First-principles data

compound, space group, method, remark, conduction-band effective mass [m₀]
Sr₃Bi₂O₄Te₂, R3̄m, mTASK, -, 0.49
RbNaS, F4̄3m, GGA-PBEsol, -, 0.31
ordered Ba₀.₅Sr₀.₅CdOS, P3m1, r²SCAN, -, 0.27
ordered Sr₀.₅Ca₀.₅Se₃, P4̄, r2SCAN+SOC, -, 0.60
SrWS₄, I4₁/a, GGA-PBEsol, -, 0.87
ordered Ga₀.₇₅Al₀.₂₅P₀.₇₅Sb₀.₂₅, R3m, SG4, -, 0.14
PbCd5S6, R3, GGA-PBEsol, -, 0.25
ordered InSe₂.₅S₀.₅, P1, optB86b-vdW, -, 0.31
Sr2Sc2Si2PN5, P1, vdW-DF2, -, 2.01
Mg2ZrS4, C2/m, optPBE-vdW, doubtful, 0.77
Ba₂LaTaSe₆, R3̄, r²SCAN, -, 0.43
In₂AlP₂As, Cm, LDA, -, 0.07
Cu₂PbGeCl₆, R3̄, EV93, -, 0.58
Ba₃Bi₂Se₆, R3̄m, mTASK, -, 0.53
KCd₂AlS₄, I4̄2m, HSE, -, 0.21
Ga₂S₅, I4/m, GGA-PBEsol, -, 0.26
ordered Zn₀.₅Hg₀.₅Te₀.₅Se₀.₅, Cm, mTASK, -, 0.08
Ga₂AlP₂As, P3m1, PBEsol+D3(BJ), -, 0.35
ScTeBr, C2/m, HSE06+D3(BJ), -, 0.91
Y2Ga2AlN5, R3m, GGA-PBEsol, -, 0.19
ordered Cd₀.₅Hg₀.₂₅Zn₀.₂₅S, Amm2, GGA-PBEsol, -, 0.09
ordered KLiS₀.₅Se₀.₅, P4mm, WC, -, 0.29
ordered AlP₀.₂As₀.₂Sb₀.₆, R3m, r2SCAN+D4, -, 0.16
ordered InTe₀.₇₅S₀.₂₅, Pm, r²SCAN, doubtful: it relaxed to a cell whose proportions differ from the given one's by over 8%, 0.32
KAgTl₂O₂, Cm, r²SCAN, -, 0.38
LiAsN₂, I4̄2d, HSE, -, 0.42
RbTlGe₂Cl₆, R3, mTASK, -, 0.49
RbNaCd2P2, P4mm, MS1, -, 0.12
Cu2AlGaI8, C2, r²SCAN, doubtful, 1.02
Ag₂AuTlTiTe₄, P4̄2m, mBEEF, -, 1.42
MgV₂F₆, C2/m, r2SCAN+D3(BJ), not the ground state, 0.62
ordered PbS₀.₂₅Se₀.₅Te₀.₂₅, R3m, r²SCAN, -, 0.41